Simulation summary

Task: estimate the BLYP result for a (110) thin film of Ni1 Zn1 (~8 Å thick, outermost Zn replaced by Pt).
Answer: largest local spin magnetic moment μ_spin 0.172 Bohr magnetons

Q: What does DFT-PBEsol give for the (001) surface of CrB (Cmcm) (8.7 Å film) (remark: doubtful: differences from other cells or methods may come from unequal k-meshes, smearings or other settings)?
A: The largest local spin magnetic moment μ_spin is 1.017 Bohr magnetons.

Q: What does WC give for the (1 0 0) face of orthorhombic CrTaO4 (chromium tantalate) (Pmn2_1, #31) (t_film = 9.1 Å)?
A: The largest local spin magnetic moment μ_spin is 2.932 Bohr magnetons.

Q: What does DFT-PBEsol give for cubic B6 Ni20 Sn3 (Fm-3m, #225) (remark: doubtful: the moment doesn't fit the electron count, so bands are partly filled on this k-mesh)?
A: The largest local spin magnetic moment μ_spin is 0.047 Bohr magnetons.